compound & symmetry & system & functional & remark & result \\
\hline
AlSbSe4 & I222 & - & G0W0@r2SCAN (with r2SCAN's spin-orbit coupling added) & - & computed direct QP gap (G₀W₀+SOC) 2.76 eV; smallest vertical gap minus band gap by single-shot GW including spin-orbit effects 0.17 eV \\
BaMnO$_{2}$ & P3$_{1}$21 & (0001)-oriented surface & r²SCAN & on (0001), next to Ba and O & E$_{a}$(H$_{2}$(g) dissociative adsorption, r2SCAN) 0.22 eV; H$_{2}$ dissociation TS energy (r2SCAN) 0.22 eV \\
Rb$_{3}$(SH)$_{2}$(SeH) & P2$_{1}$/c & - & HSE06 & - & computed VBM–CBM gap 4.07 eV \\
InZr3S6 & R-3 & - & r2SCAN+rVV10 & - & E$_{f}$ -1.59 eV atom⁻¹ \\
NaSn$_{2}$As$_{2}$ & R-3m & - & LDA & - & density 5.56 g/cm3; signed distance to the hull of all other phases (positive above) -24 meV per atom; density of states at the Fermi level 0.32 per eV per atom \\
Ta$_{3}$Ni$_{4}$Be$_{2}$Si$_{2}$ & Immm & - & r²SCAN & - & incompressibility 219 GPa \\
Pd$_{6}$Cu$_{2}$AsS & P2 & - & HSE06 & - & density 9.81 g/cm3; signed distance to the hull of all other phases (positive above) 68 meV per atom \\
AgCuZnSiS4 & I-4 & (110) surface, slab: large & the study of adsorption in HSE06+D4 (starting from r2SCAN's structures) & - & HSE06-D4 adsorption energy of CO -0.82 eV \\
TlHf$_{2}$Se$_{4}$ & Cmcm & - & r2SCAN+rVV10 & - & mean atomic volume 28.6 Å^3/atom \\
Sc$_{5}$SiSe$_{4}$ & I4/m & - & r2SCAN+rVV10 & - & density 4.66 g/cm3; signed distance to the hull of all other phases (positive above) 4 meV per atom; E$_{coh}$ per atom 5.36 eV atom⁻¹; density of states at the Fermi level 0.47 per eV per atom \\
CsTi$_{3}$PbBi$_{3}$ & R-3m & - & r2SCAN+rVV10 & - & modulus of elasticity in shear 18 GPa; Young's modulus of elasticity 46 GPa \\
Ta$_{2}$N$_{3}$ & P-4m2 & - & r²SCAN & - & computed VBM–CBM gap 0.00 eV \\